[PBEsol at r2SCAN's lattice] diamond cubic Si (Fd-3m), S on Si's site next to interstitial O, charge 0, Cs symmetry, local vibrational mode: the highest of 2, an asymmetric Si-O-Si stretch: harmonic mode frequency ω (64-site supercell, Brillouin zone sampled at one point) = 913 cm^-1
[r2SCAN+rVV10] β-Si3N4(0001) with NH2 and NH coverages of 6.0 and 6.0 nm⁻², gain peak (mostly the antisymmetric deformation of CH3 bonded to N) in the infrared difference spectrum (after less before, reacting groups only, field normal to the surface, 20 cm-1 line width) of the step N-H* + HfCp(NMe2)3 → N-Hf(C5H5)(NMe2)2* + HNMe2, 1.5 nm² surface cell (remark: such values missed their lab check in r2SCAN+rVV10; the product may have lower forms): wave number (harmonic) = 1501 cm^-1